crystal	symmetry	theory	remark	energy difference ΔE with respect to the P42/mmc phase [meV/atom]
NiFe	R-3m	HSE06	doubtful: it includes the strain energy of another functional's geometry	169.9
orthorhombic Ti2VAu	Ama2, No. 40	PBEsol+SOC	doubtful: it includes the strain energy of another functional's geometry	-11.19